[DFT-r2SCAN] Y2AgS in Cmcm: average volume per atom = 23 Å^3/atom